First-principles data

DFT (r2SCAN) gives S diffusion along the Σ7 (21-30)[0001] symmetric tilt grain boundary in hcp Ru (remark: this method missed its lab check) a ΔE_sub of S relative to the most stable S state there of 0.00 eV, a ΔE(S_Ru–V_Ru) vs. the lowest-energy S configuration there of 0.71 eV and a relative stability of the S interstitial/interstitialcy (energy above the lowest-energy S state there) of 0.15 eV.
RPBE predicts that S diffusion along the Σ27 (115)[1-10] symmetric tilt grain boundary in fcc Cu (remark: the same calculation in r2SCAN missed its lab check) has a ΔE_sub of S relative to the most stable S state there of 0.00 eV, a ΔE(S_Cu–V_Cu) vs. the lowest-energy S configuration there of 0.36 eV and a relative stability of the S interstitial/interstitialcy (energy above the lowest-energy S state there) of 0.32 eV.
DFT (r2SCAN) gives S migration along the fcc Ag Σ11 (113)[1-10] symmetric tilt GB (remark: this method missed its lab check) a ΔE_sub of S relative to the most stable S state there of 0.00 eV, a ΔE(S_Ag–V_Ag) vs. the lowest-energy S configuration there of 0.48 eV and a relative stability of the S interstitial/interstitialcy (energy above the lowest-energy S state there) of 0.54 eV.